Computed values

| Compound | Symmetry | Method | Calculated electronic band gap [eV] | experiment |
|---|---|---|---|---|
| Co1 Ti1 | #187 | LAK | 0.0 | Co1 Ti1 (Pm-3m): band gap 0 eV (a metal, no gap) |